Q: What does r²SCAN+rVV10 + harmonic transition-state theory on rescaled rev-vdW-DF2 geometries and vibrations give for outward diffusion of H on Si-terminated TiSi2 (C49) (021) (axes a < c < b, the most weakly bound atom of an adsorbed layer of 9.8 H atoms/nm² (8 per cell), with the others left on the surface, from its most stable site 2.37 to 4.73 Å deep to that up to 2.37 Å deep, no tunneling) (remark: not checked against measurements; the real surface would probably be partly covered by its own adatoms; metastable, as a structure with another adatom moved lies lower; a lower minimum on the inner side makes the barrier from there higher; the saddle leads to a state with another adatom moved)?
A: The lg(k/s⁻¹) at 200 °C is 13.0, the lg(k/s⁻¹) at 300 °C is 13.1 and the lg(k/s⁻¹) at 400 °C is 13.1.

Q: What does RPBE give for Cl transport along the Σ7 symmetric tilt grain boundary of fcc Cu (boundary plane (321), tilt axis [-111]) (remark: the same calculation in r2SCAN missed its lab check)?
A: The ΔE for moving the solute from its most stable bulk Cu site to the segregation site (negative = downhill) is -0.91 eV.

Q: What does transition-state theory with Eckart tunneling on PW6B95-D3(BJ)//ωB97X-D3(BJ) give for the gas-phase conversion of Ta(CH3O)3(NH2)2 to Ta(CH3O)2(NH2)3 via protonolysis by NH3 with release of CH3OH (remark: the same calculation in ωB97M-V missed its lab check on rates)?
A: The log10 rate constant (cm3 molecule-1 s-1, 100 °C, high-P limit) is -20.3, the log10 rate constant (cm3 molecule-1 s-1, 200 °C, high-P limit) is -18.8, the log10 rate constant (cm3 molecule-1 s-1, 300 °C, high-P limit) is -17.8 and the log10 rate constant (cm3 molecule-1 s-1, 400 °C, high-P limit) is -17.1.

Q: What does r2SCAN meta-GGA give for an In atom (bonded to 6 O; 3.99 Å from the defect) at an O vacancy holding one H (charge -1; as H on metal; the missing O was bonded to 2 In and 2 Zn; nearest metals Zn at 1.8 Å, In at 1.9 Å, In at 1.9 Å, Zn at 2.5 Å and Zn at 3.1 Å) in amorphous oxide with a metal composition of In:Ga:Zn = 5:1:6 (remark: such values missed their lab check, which had only other elements; a learned potential made the glass; the structure isn't a minimum in HSE06; metals trap two of the electrons, and in HSE06 such forms are almost never as stable as charge +1)?
A: The ¹¹⁵In quadrupolar coupling constant C_Q is -147 MHz and the EFG asymmetry parameter η is 0.53.

Task: estimate the binary-encounter-Bethe (BEB) theory on G0W0 levels//ωB97X-D3(BJ) result for gaseous ZrCl4 (name: zirconium tetrachloride) (remark: not checked against measurements).
Answer: electron-impact total ionization cross section (TICS) at 15 eV 2.07 Å², electron-impact total ionization cross section (TICS) at 20 eV 6.54 Å², electron-impact total ionization cross section (TICS) at 30 eV 12.2 Å², electron-impact total ionization cross section (TICS) at 50 eV 16.5 Å², electron-impact total ionization cross section (TICS) at 70 eV 17.3 Å² and electron-impact total ionization cross section (TICS) at 100 eV 16.6 Å²

Task: estimate the HSE06+D3(BJ) result for a single O vacancy near where noncrystalline Al2O3 meets the (001) face of SnO (0.8 Å deep in the a-Al2O3 layer measured from interface 2, bonded to 2 Al) (remark: one site in one model; this method missed its lab check).
Answer: isotropic HFCC (27Al) of the atom with the largest spin population, charge state +1 525.9 MHz

Q: What does rev-vdW-DF2 give for the SnSSe/HfSe2 heterobilayer (SnSSe on top, ordered S-Sn-Se from the bottom) at the midpoint between the AbC AbC and AbC BcA stackings (bottom-up stacking notation, uppercase anions, strained into a commensurate 1×1 cell) (remark: not checked against measurements)?
A: The Δφ (electrostatic potential in vacuum, above minus below) is 228.5 mV.

Task: estimate the result of a mean-field microkinetic model on rev-vdW-DF2 (worse than guessing on published processes) for thermal ALD of HfN on Hf/N-terminated HfN(100) using HfBr4 and then NH3 (doses: 10 Pa for 2 s then 100 Pa for 10 s, with 5 s purges) (remark: this model missed its lab check; the model lacks some of a nitride's states, so a lack of growth may be false; saturation is unsure, as dense layers rebuild the surface; no growth of HfN; that may be false, as this functional puts deposition too far uphill).
Answer: net Hf GPC at 400 °C 0.00 atoms/nm² and net N GPC at 400 °C 0.0063 atoms/nm²

Task: estimate the PBEsol on HSE06 geometries result for substitutional Be on the C site in 4H-silicon carbide [#186] (4H, charge +1, spin 3/2, on the quasi-cubic C site, C3v symmetry) (remark: this charge is never the stable one).
Answer: total net spin on beryllium atoms 0.88 electrons, total net spin on carbon atoms 1.05 electrons and total net spin on silicon atoms 1.07 electrons

Task: estimate the DD-r²SCAN result for antisite In on the As sublattice in CuAu-I ordered InGaAs2 [#115] (ordered alloy, ground-state structure in each charge state) (remark: not checked against measurements).
Answer: lowest principal elastic dipole moment at charge 0 (positive sign: defect expands the lattice) -7.2 eV, middle principal value of the elastic dipole tensor Pij at q = 0 (positive = expands the crystal) 9.2 eV and largest eigenvalue of the defect force-dipole tensor at charge 0 (positive when the defect expands the lattice) 11.6 eV

Q: What does optB88-vdW//rev-vdW-DF2 give for NH3* dissociating to NH2* + H* on Ru(10-15) at 1.2 chd/nm² (1.69 nm² cell, chd: 1,3-cyclohexadiene) (remark: the same calculation in rev-vdW-DF2 missed its lab check on clean surfaces' barriers; any barrier to entering the layer is left out)?
A: The apparent activation barrier, referenced to the gas-phase reactant is -0.07 eV.

Task: estimate the DD-r²SCAN result for an Al monovacancy next to substitutional C on the N site in aluminum nitride (μ_tot(q = +3) = 1 μB, μ_tot(q = +2) = 0 μB) (remark: it has rearranged away from the named sites; the same atoms are lower as another defect; an unsure charge correction; the carrier changes its orbital on the way; such barriers missed their lab check, and real ones can be far lower).
Answer: Eb (Marcus), hole capture, q = +2 0.04 eV

Task: estimate the r²SCAN+rVV10 result for one N2 molecule in a-La2Si2O7 (guest at the saddle point, in the migration bottleneck of one glass model, centred 1.74 Å from the nearest atom before gas insertion, tightest contact N to O 2.43 Å) (remark: a learned potential made the glass; bonds of the glass change; what the saddle joins is unconfirmed; a lower path may be missing; the top is approximate, as no saddle converged).
Answer: highest harmonic vibrational wavenumber of the guest in the rigid glass 2450 cm-1, harmonic vibrational frequency of the guest's 2nd highest mode with the glass atoms frozen 360 cm-1, 3rd highest harmonic vibrational wavenumber of the guest in the rigid glass 310 cm-1, ω_harm of the guest (4th highest mode, fixed host) 280 cm-1 and ω_harm of the guest (5th highest mode, fixed host) 240 cm-1

Q: What does optB86b-vdW on r²SCAN geometries give for vacancy-assisted Rh migration in OsAl [#221] (replacing osmium, with an osmium-site vacancy as its partner) (remark: not checked against measurements; activation energies built on it missed their lab check)?
A: The activation energy for migration in three dimensions is 2.90 eV and the highest transition-state energy among the impurity hops, referenced to the ground-state impurity–vacancy complex is 2.40 eV.

Task: estimate the r2SCAN meta-GGA result for an O atom (bonded to 2 Ga and 1 Zn at 1.85 to 1.97 Å) in amorphous oxide with a metal composition of In:Ga:Zn = 1:2:1 (quenched sample no. 6, free of defects) (remark: such values missed their lab check; a learned potential made the glass).
Answer: nuclear quadrupole coupling constant C_Q of ¹⁷O 5.50 MHz and EFG asymmetry parameter η 0.46

Q: What does G0W0@ωB97X-D3(BJ)//ωB97X-D3(BJ) give for gaseous Rh(C5Me5)(CO)2 (name: dicarbonyl(pentamethylcyclopentadienyl)rhodium) (remark: not checked against measurements)?
A: The BE of occupied level 13 (levels counted from the highest, degeneracies grouped) is 14.7 eV, the BE of occupied level 14 (levels counted from the highest, degeneracies grouped) is 14.8 eV, the BE of occupied level 15 (levels counted from the highest, degeneracies grouped) is 14.8 eV, the BE of occupied level 16 (levels counted from the highest, degeneracies grouped) is 15.1 eV, the BE of occupied level 17 (levels counted from the highest, degeneracies grouped) is 15.1 eV and the BE of occupied level 18 (levels counted from the highest, degeneracies grouped) is 15.4 eV.